Compound; System; Theory; Remark; Result
Si nitride Si-N scission by HF (Si(NH₂)F₂-N(SiH₃)₂ cluster, aqueous phase); 3 extra explicit H2O, [etchant] = 1 M, associative alternative to the lowest pathway found; PBE0-D3(BJ)/SMD//B3LYP-D4; "this method missed its lab check; ωB97M-V's Si-N barriers are far below those from measured etch rates"; Gibbs energy barrier at 25 °C (largest rise from the reactants or any minimum reached first) 39.2 kJ/mol
aqueous cleavage of the Si-H bond of Si(OSiH3)2(SiH3)-H (a cluster model of silicon's native oxide) by water; model with 3 extra explicit waters, reacting associatively in pure water; ωB97M-V/SMD//B3LYP-D4; this method missed its lab check; "Gibbs energy barrier at 25 °C (largest rise from the reactants or any minimum reached first) 95.6 kJ/mol; log10 of the Eyring rate per bond in s⁻¹ (25 °C, in pure water) -4.0"
Ga–O bond cleavage in Ga(OH)₂(H₂O)-OGa(OH)₂(H₂O) (a cluster model of Ga₂O₃) by HCl in aqueous solution; reactants plus 3 explicit H2O, preformed etchant complex conc. 1 M, incoming group attaches to the metal first; ωB97M-V/SMD//B3LYP-D4; "this method missed its lab check; the metal has fewer neighbors than in many solids, so may react far more easily than its film; the metal may hold too few waters; ωB97M-V's barriers on metals are below measured ones; forms with a further bridge, which can be much lower, were left out"; "Gibbs energy barrier at 25 °C (largest rise from the reactants or any minimum reached first) 26.3 kJ/mol; log10 of the Eyring rate per bond in s⁻¹ (25 °C, 1 mol/L of preassociated etchant) 8.2"
the aqueous oxidation of the Si-Si bond of SiF3-SiH3 (a cluster model of silicon) by H2O2; 3 further explicit waters, etchant at 1 mol/L, multistep oxidation; LC-ωPBE-D3(BJ)/SMD//B3LYP-D4; this method missed its lab check; "Gibbs energy barrier at 25 °C (largest rise from the reactants or any minimum reached first) 80.8 kJ/mol; log10 of the Eyring rate per bond in s⁻¹ (25 °C, 1 mol/L of etchant) -1.4"
aqueous oxidation of the Si-H bond of Si(OH)-H on an edge of a ten-atom cage cut from silicon and capped with H, as on a (100) face (a cluster model of silicon) by H2O2; microsolvated by 3 additional H2O, c(etchant) = 1 mol/L, oxidation in multiple steps; ωB97M-V/SMD//B3LYP-D4; this method missed its lab check; "Gibbs energy barrier at 25 °C (largest rise from the reactants or any minimum reached first) 121.1 kJ/mol; log10 of the Eyring rate per bond in s⁻¹ (25 °C, 1 mol/L of etchant) -8.4; log10 of the second-order Eyring rate constant per bond in L mol⁻¹ s⁻¹ (25 °C, dilute limit) -8.4"
the aqueous oxidation of the Si-Ge bond of SiH2(GeH3)-GeH3 (a cluster model of SiGe) by H2O2 with NH3; 3 further explicit waters, etchant at 1 mol/L, its parts already together, an alternative to the lowest path found, one-step oxidation; r2SCAN-D4/SMD//B3LYP-D4; "this method missed its lab check; ωB97M-V's barriers for Ge and SiGe are far above those from measured etch rates"; Gibbs energy barrier at 25 °C (largest rise from the reactants or any minimum reached first) 56.4 kJ/mol
hydrolysis of the In–N bond in the InN cluster model In(OH)₂(H₂O)-NHIn(OH)₂(H₂O) by H2O in aqueous solution; hydrolysis in pure water, 3 additional explicit water molecules; LC-ωPBE-D3(BJ)/SMD//B3LYP-D4; "this method missed its lab check; the metal has fewer neighbors than in many solids, so may react far more easily than its film; the metal may hold too few waters; ωB97M-V's barriers on metals are below measured ones; forms with a further bridge, which can be much lower, were left out"; "Gibbs energy barrier at 25 °C (largest rise from the reactants or any minimum reached first) 61.2 kJ/mol; log10 of the Eyring rate per bond in s⁻¹ (25 °C, in pure water) 2.1"
the aqueous cleavage of the Si-O bond of Si(OSiH3)2F-OSiH3 (a cluster model of SiO2) by HF; 3 further explicit waters, etchant at 1 mol/L, an alternative to the lowest path found, associative path; ωB97M-V/SMD//B3LYP-D4; this method missed its lab check; Gibbs energy barrier at 25 °C (largest rise from the reactants or any minimum reached first) 45.2 kJ/mol
the aqueous cleavage of the Ga-O bond of Ga(OH)2(H2O)-OSn(OH)3 (a cluster model of an oxide of In, Ga, Zn or Sn, such as IGZO or ITO) by oxalic acid; 3 further explicit waters, etchant at 1 mol/L, a path on which the metal first binds the new group; ωB97M-V/SMD//B3LYP-D4; "this method missed its lab check; the metal has fewer neighbors than in many solids, so may react far more easily than its film; the metal may hold too few waters; ωB97M-V's barriers on metals are below measured ones; forms with a further bridge, which can be much lower, were left out"; "Gibbs energy barrier at 25 °C (largest rise from the reactants or any minimum reached first) 61.2 kJ/mol; log10 of the Eyring rate per bond in s⁻¹ (25 °C, 1 mol/L of etchant) 2.1"
H₃PO₄ attack on cyclic Si(OH)₂O(SiH₂O) (a molecular model of strained SiO₂) in aqueous solution with cleavage of the Si–O bond at Si(OH)₂-O; plus 3 explicit H2O, etchant conc. 1 M, proceeding associatively; ωB97M-V/SMD//B3LYP-D4; this method missed its lab check; "Gibbs energy barrier at 25 °C (largest rise from the reactants or any minimum reached first) 25.5 kJ/mol; log10 of the Eyring rate per bond in s⁻¹ (25 °C, 1 mol/L of etchant) 8.3; log10 of the second-order Eyring rate constant per bond in L mol⁻¹ s⁻¹ (25 °C, dilute limit) 8.6"
the aqueous cleavage of the Si-N bond of SiF3-NHSiH3 (a cluster model of silicon nitride) by H3PO4; 3 further explicit waters, etchant at 1 mol/L, associative path; ωB97M-V/SMD//B3LYP-D4; "this method missed its lab check; ωB97M-V's Si-N barriers are far below those from measured etch rates"; "Gibbs energy barrier at 25 °C (largest rise from the reactants or any minimum reached first) 43.8 kJ/mol; log10 of the Eyring rate per bond in s⁻¹ (25 °C, 1 mol/L of etchant) 5.1"
aqueous-phase reaction of HF, aided by H₃O⁺, with the silicon nitride model compound Si(NH₂)(OH)₂-N(SiH₃)₂ to break the Si–N bond; 3 additional explicit water molecules, 1 M preassociated etchant, associative pathway; LC-ωPBE-D3(BJ)/SMD//B3LYP-D4; "this method missed its lab check; probably overstates the barrier, as another protonated group would leave first; ωB97M-V's Si-N barriers are far below those from measured etch rates"; "Gibbs energy barrier at 25 °C (largest rise from the reactants or any minimum reached first) 22.8 kJ/mol; log10 of the Eyring rate per bond in s⁻¹ (25 °C, 1 mol/L of preassociated etchant) 8.8"